DFT results

Calculations on LiNiO₂ [P2₁/c] with r2SCAN yield a highest zone-center phonon frequency of the computed cell of 591.4 cm^-1 and a largest local magnetic moment (spin contribution) of 0.853 μB.
With HSE06+D3, we obtain for LiH₃SO [C2/m] a highest zone-center phonon frequency of the computed cell of 3880 cm^-1.
With HSE06, we obtain for Ag₂ZnGeS₄ [Pc] a highest zone-center phonon frequency of the computed cell of 395.5 cm^-1.
Calculations on SrZn₂Cl₅F [Cm] with PBEsol yield a highest zone-center phonon frequency of the computed cell of 382.2 cm^-1.